Calculated properties

LiCoAs (P4/nmm) by r2SCAN+SOC → magnetic anisotropy energy 0.18 meV per magnetic atom
Fe5La2B4 (C2/m) by r2SCAN+SOC → magnetic anisotropy energy 0.028 meV per magnetic atom, magnetic anisotropy field 0.47 T
FeNi3Ga2 (P-3m1) by r2SCAN+SOC → magnetic anisotropy energy -0.29 meV per magnetic atom
Ba5Ru2O10 (P63/mmc) by r2SCAN+SOC → magnetic anisotropy energy -0.20 meV per magnetic atom
Co3Mg2Si (R-3m) by r2SCAN+SOC → magnetic anisotropy energy 0.27 meV per magnetic atom
Al5Ir6Mn (Cmmm) by r2SCAN+SOC → magnetic anisotropy energy 0.36 meV per magnetic atom, magnetic anisotropy field 2.7 T
MnSeS (C2/m) by r2SCAN+SOC → magnetic anisotropy energy 0.087 meV per magnetic atom, magnetic anisotropy field 1.0 T
Pt2Pd6Ni (C2/m) by r2SCAN+SOC → magnetic anisotropy energy 2.7 meV per magnetic atom